Simulation summary

Compound & Space group & System & Theory & Remark & Result \\
\hline
AlHMe2 adsorbed on β-Si3N4(0001) with 6.0 NH2 and 6.0 NH per nm² & - & adsorbed without dissociation, 0.67/nm² & ωB97M-V//r²SCAN+rVV10 & not checked against measurements; counts from the monomer, though the vapour can be largely dimers & adsorption energy E_ads (negative = exothermic) -1.60 eV \\
amorphous Al2O3 surface with an OH density of 7.2 nm⁻² & - & reaction O-H* + BuCHCH2 → O-(BuCHCH2·H)* (BuCHCH2 = 1-hexene), 1.11 nm² supercell & r²SCAN+rVV10 & this method missed its lab check on barriers; one patch of a glass that a learned potential made; the slab has a lower form & activation energy from the adsorbed state 1.48 eV; transition-state energy relative to the separated reactants 0.74 eV \\
W (110), bare & - & reaction [C5H7O2]* + MoO2Cl2 → Cl* + [C5H7O2]MoO2Cl* at a full inhibitor layer of acetylacetone (enol) (bound by Hacac → C5H7O2* + ½ H2; 2.7 per nm²), cell footprint 1.48 nm², gas pressure set to 10 Pa & transition-state theory on optB88-vdW//r²SCAN+rVV10 & not checked against measurements; an unconfirmed saddle; the product can fall back, so it assumes a further step that takes 1 s; the top may be a constrained point on the way into the layer; with estimated vibrations & log10 of the net rate per site in s⁻¹ at 250 °C, for this reaction in the absence of competing ones -13.5; log10 of the net rate per site in s⁻¹ at 400 °C, for this reaction in the absence of competing ones -13.7; log10 of the net rate per site in s⁻¹ at 550 °C, for this reaction in the absence of competing ones -13.7 \\
monoclinic IGZO & P2/m, #10 & Sn–Zn defect pair (Sn_In–Zn_Ga), Ga and Zn ordered in rows, charge +1, spin 1/2, on the In site with 6 O at a mean 2.19 Å, about Cs symmetry, nucleus: Sn with 6 O at 2.07 to 2.11 Å, part of the defect, 5.81 Å from the atom with the most spin & HSE06 & the isotropic part lacks core polarization & smallest-magnitude principal value of the ¹¹⁹Sn hyperfine tensor 3.38 MHz; principal ¹¹⁹Sn hyperfine coupling constant of intermediate magnitude 3.92 MHz; largest-magnitude ¹¹⁹Sn A-tensor principal component 3.92 MHz \\
gas-phase dissociative electron attachment e⁻ + AsH(NHMe)2 → AsH(NHMe)⁻ + NHMe & - & - & CCSD(T)//ωB97X-D3(BJ) & not checked against measurements & reaction threshold energy from thermochemistry at 0 K 1.74 eV \\
4H-silicon carbide & - & Pt incorporated on the Si sublattice (Pt_Si), at a hexagonal (h) Si lattice site, total spin moment 3 μB in the -1 charge state and 2 μB in the -2 charge state & HISS & this method missed its lab check & (2−/−) thermodynamic transition level above the valence band edge 3.00 eV; (2−/−) thermodynamic transition level below the conduction band edge 0.68 eV \\
adsorbate-free TiN(100) paired with non-crystalline SiO2 bearing 4.1 OH per square nanometre & - & initial uptake of (cyclopentadienyl)indium after the inhibitor (dimethylamino)trimethylsilane (100 Pa; a layer with a one-molecule gap in each cell wherever it stays), partial pressure of the precursor: 10 Pa & transition-state theory on optB88-vdW//r²SCAN+rVV10 (no better than guessing on published processes) & r2SCAN+rVV10 missed its lab check on sticking probabilities; first steps on ideal surfaces, not a film's selectivity; one patch of a glass that a learned potential made; the limits are for a further step that takes 1 s or no time; the reference surface relaxed to a lower form; the slab has a lower form; this approach missed its lab check on selectivity; uptake on SiO2 may be too high; uptake on TiN(100) may be too low & lower limit of log10 of the uptake rate on TiN(100) over that on SiO2 at 150 °C 0.7; lower limit of log10 of the uptake rate on TiN(100) over that on SiO2 at 250 °C -1.9; upper limit of the base-10 logarithm of the uptake rate on TiN(100) relative to SiO2 at 150 °C 3.8; upper limit of the base-10 logarithm of the uptake rate on TiN(100) relative to SiO2 at 250 °C 3.2 \\
gas-phase dissociative ionization e⁻ + RuMe4 → RuMe3 + CH3⁺ + 2 e⁻ & - & - & r²SCAN-D4//ωB97X-D3(BJ) & not checked against measurements & reaction threshold energy from thermochemistry at 0 K 12.76 eV \\
gas-phase dissociative electron attachment e⁻ + HfMe2 → HfMe⁻ + CH3 & - & - & ωB97M-V//ωB97X-D3(BJ) & not checked against measurements; the spin-orbit correction may lower a closed shell slightly too much & reaction threshold energy from thermochemistry at 0 K 3.05 eV \\
amorphous In-Zn oxide (In:Zn = 1:5) & - & O atom (neighbours Zn at 1.95 Å (which has 4 O), Zn at 1.96 Å (4 O), Zn at 1.98 Å (4 O), Zn at 2.04 Å (4 O)), defect-free, quenched sample 1 & HSE06 ΔSCF on r²SCAN geometries & not checked against measurements; a learned potential made the glass & O 1s chemical shift in binding energy, referenced to the average of all O sites in the defect-free film 0.25 eV \\
Ge & Fd-3m & slip by 1/6[11-2] on (111), in the glide set, under 2% tensile biaxial strain in the plane & LDA on r²SCAN geometries & not checked against measurements & unstable SFE with out-of-plane relaxation only 1425 mJ/m²; generalized stacking fault energy (GSFE) at the end of the slip path, relaxed only normal to the fault plane 84.1 mJ/m² \\
clean Si(100)-p(2×2) asymmetric-dimer surface after addition of 10.2 Cl/nm² & - & one impact of a neutral 25 eV Ar atom, incident along the normal, aimed at a point 0.1 Å from the middle of the widest gap between the top atoms, on a line that passes 0.29 Å from Cl 1.1 Å below the top and 0.60 Å from Si 3.0 Å below the top, slab at 0 K, depths below the host's highest atom, negative above it & r²SCAN molecular dynamics & one trajectory, not a mean & projectile depth d(t = 1.2 fs) -2.55 Å; projectile depth d(t = 7.1 fs) -1.90 Å; projectile depth d(t = 13.1 fs) -1.25 Å; projectile depth d(t = 19.4 fs) -0.61 Å; projectile depth d(t = 24.2 fs) -0.25 Å; projectile depth d(t = 34.3 fs) 0.00 Å \\